DFT results

Formula & Case & Method & Remark & Result \\
\hline
underdense amorphous InGaZnO4 of density 4.75 g/cm³ & O atom (of a hydroxyl; neighbours Ga at 1.92 Å (which has 4 O), In at 2.15 Å (5 O); H at 0.973 Å; 0.97 Å from the defect) at interstitial H (charge +1; as a hydroxyl; nearest metals Ga at 2.6 Å, In at 2.8 Å, Ga at 2.9 Å, Zn at 3.0 Å and Zn at 3.4 Å), 1 eV line broadening, absolute energy scale set by the measured peak of ZnO & LAK with a full core hole on r²SCAN geometries & not checked against measurements; a learned potential made the glass & peak cross-section of the O K-edge absorption (1st of 2 peaks) 1.60 Mb; peak cross-section of the O K-edge absorption (2nd of 2 peaks) 0.46 Mb \\
a-InZnO (In:Zn = 1:1) & O atom (neighbours Zn at 1.94 Å (which has 4 O), In at 2.13 Å (6 O), In at 2.14 Å (6 O), Zn at 2.18 Å (5 O)), quenched sample no. 2, free of defects, convolved with a 1 eV broadening function, energies calibrated on the observed peak of ZnO & r²SCAN with half a core hole & not checked against measurements; a learned potential made the glass & peak cross-section of the O K-edge absorption (1st of 2 peaks) 0.90 Mb; peak cross-section of the O K-edge absorption (2nd of 2 peaks) 1.18 Mb \\
amorphous phase of In-Ga-Zn-O with 2:1:2 cation stoichiometry & O atom (neighbours Zn at 2.00 Å (which has 4 O), Zn at 2.02 Å (4 O), In at 2.18 Å (5 O), In at 2.25 Å (6 O); 2.7 Å from the defect) at an O vacancy (charge 0; the missing O was bonded to 2 Ga and 1 Zn; nearest metals Ga at 1.4 Å, Ga at 1.7 Å, Zn at 2.0 Å, Zn at 3.0 Å and In at 3.2 Å), 1 eV line broadening, absolute energy scale set by the measured peak of ZnO & r²SCAN with half a core hole & not checked against measurements; a learned potential made the glass & peak cross-section of the O K-edge absorption (1st of 3 peaks) 1.06 Mb; peak cross-section of the O K-edge absorption (2nd of 3 peaks) 1.02 Mb; peak cross-section of the O K-edge absorption (3rd of 3 peaks) 0.39 Mb \\
amorphous phase of In-Ga-Zn-O with 4:1:1 cation stoichiometry & O atom (of a hydroxyl; neighbours Zn at 2.05 Å (which has 4 O), In at 2.16 Å (6 O), In at 2.16 Å (6 O); H at 1.015 Å; 1.01 Å from the defect) at interstitial H (charge +1; as a hydroxyl; nearest metals Zn at 2.2 Å, Zn at 2.3 Å, In at 2.7 Å, In at 2.7 Å and In at 2.8 Å), 1 eV line broadening, absolute energy scale set by the measured peak of ZnO & r²SCAN with a full core hole & not checked against measurements; a learned potential made the glass; includes a lasting rearrangement of the glass & peak cross-section of the O K-edge absorption (1st of 2 peaks) 1.10 Mb; peak cross-section of the O K-edge absorption (2nd of 2 peaks) 1.54 Mb \\
amorphous phase of In-Ga-Zn-O with 2:1:1 cation stoichiometry & O atom (neighbours In at 2.05 Å (which has 4 O), Zn at 2.10 Å (5 O), In at 2.24 Å (6 O), In at 2.29 Å (6 O)), quenched sample no. 3, free of defects, convolved with a 1 eV broadening function, energies calibrated on the observed peak of ZnO & r²SCAN with half a core hole & not checked against measurements; a learned potential made the glass & peak cross-section of the O K-edge absorption (1st of 3 peaks) 1.11 Mb; peak cross-section of the O K-edge absorption (2nd of 3 peaks) 0.82 Mb; peak cross-section of the O K-edge absorption (3rd of 3 peaks) 0.85 Mb \\
amorphous phase of In-Ga-Zn-O with 1:3:2 cation stoichiometry & O atom (neighbours Ga at 1.83 Å (which has 4 O), Ga at 1.87 Å (4 O), In at 2.30 Å (6 O)), quenched sample no. 3, free of defects, convolved with a 1 eV broadening function, energies calibrated on the observed peak of ZnO & r²SCAN with a full core hole & not checked against measurements; a learned potential made the glass & peak cross-section of the O K-edge absorption (1st of 3 peaks) 1.05 Mb; peak cross-section of the O K-edge absorption (2nd of 3 peaks) 1.13 Mb; peak cross-section of the O K-edge absorption (3rd of 3 peaks) 0.64 Mb \\
amorphous phase of In-Ga-Zn-O with 3:1:2 cation stoichiometry & O atom (neighbours Zn at 1.90 Å (which has 4 O), In at 2.03 Å (6 O), In at 2.05 Å (6 O)), defect-free, quenched sample 4, rearranged to a lower-energy structure, broadened by 1 eV, energy axis aligned to the experimental ZnO peak & r²SCAN with half a core hole & not checked against measurements; a learned potential made the glass & peak cross-section of the O K-edge absorption (1st of 2 peaks) 1.01 Mb; peak cross-section of the O K-edge absorption (2nd of 2 peaks) 1.06 Mb \\
amorphous In-Ga-Zn oxide (In:Ga:Zn = 4:2:3) & O atom (neighbours Zn at 1.93 Å (which has 4 O), Zn at 2.01 Å (4 O), In at 2.17 Å (6 O), In at 2.24 Å (6 O)), defect-free, quenched sample 1, 1 eV broadening, energy scale calibrated to ZnO's measured peak & r²SCAN with half a core hole & not checked against measurements; a learned potential made the glass & peak cross-section of the O K-edge absorption (1st of 2 peaks) 0.92 Mb; peak cross-section of the O K-edge absorption (2nd of 2 peaks) 1.24 Mb \\
amorphous phase of In-Ga-Zn-O with 5:1:3 cation stoichiometry & O atom (neighbours Zn at 1.91 Å (which has 4 O), Zn at 1.99 Å (5 O), In at 2.13 Å (5 O), Zn at 2.35 Å (5 O)), quenched sample no. 2, free of defects, convolved with a 1 eV broadening function, energies calibrated on the observed peak of ZnO & LAK with a full core hole on r²SCAN geometries & not checked against measurements; a learned potential made the glass & peak cross-section of the O K-edge absorption (the only peak) 1.01 Mb \\
amorphous In-Ga oxide (In:Ga = 3:1) & O atom (neighbours In at 2.12 Å (which has 5 O), In at 2.13 Å (5 O), In at 2.21 Å (5 O), In at 2.44 Å (6 O); 1.59 Å from the defect) at an O vacancy (charge +2; the missing O was bonded to 3 In; nearest metals In at 2.3 Å, In at 2.4 Å, In at 2.5 Å, In at 2.8 Å and Ga at 3.7 Å), 1 eV broadening, energy scale calibrated to ZnO's measured peak & r²SCAN with a full core hole & not checked against measurements; a learned potential made the glass & peak cross-section of the O K-edge absorption (1st of 5 peaks) 1.24 Mb; peak cross-section of the O K-edge absorption (2nd of 5 peaks) 0.63 Mb; peak cross-section of the O K-edge absorption (3rd of 5 peaks) 0.52 Mb; peak cross-section of the O K-edge absorption (4th of 5 peaks) 0.41 Mb; peak cross-section of the O K-edge absorption (5th of 5 peaks) 0.39 Mb \\